Computed values

HSE03 gives hexagonal Al3CuMoNb (space group P63mc) a DOS near EF (about ±0.4 eV) of 0.297 states/eV per atom.

r²SCAN gives monoclinic Al5Ag6 (space group Cm) a DOS near EF (about ±0.4 eV) of 0.301 states/eV per atom.